Relaxed structures from a DFT study of a free-standing 0.48 nm thick (10-10) film of Re (P63/mmc); 4 atomic layers, both faces Re-terminated and cut 0.80 Å above the next layer

They can include metastable forms, forms that only their symmetry keeps from distorting, and reference structures, such as a clean host or a free molecule. Many lattices were held, and may come from another functional.

A film (4 Re atoms), relaxed in PBEsol:
4
Lattice="2.7583 0 0 0 4.462 0 0 0 18.2" pbc="T T F"
Re 0 3.346 7.656
Re 1.379 1.115 8.323
Re 1.379 3.346 9.877
Re 0 1.115 10.544

A film (4 Re atoms), relaxed in r2SCAN:
4
Lattice="2.7583 0 0 0 4.462 0 0 0 18.2" pbc="T T F"
Re 0 3.346 7.652
Re 1.379 1.115 8.319
Re 1.379 3.346 9.881
Re 0 1.115 10.548
